bare amorphous InGaZnO4, surface In atom (bonded to 3 O, and to Ru of the adsorbate; 0.7 Å below the adsorbate-free surface's top heavy atom) beside intact adsorbed RuCp2, coverage 0.86 per nm² / r²SCAN+rVV10 (remark: one small patch, and a learned potential made the glass; a bond of the surface opens) / shortest In–O bond length: 2.01 angstrom / In-O bond length (max): 2.09 angstrom / indium–ruthenium bond distance to the adsorbate: 2.82 angstrom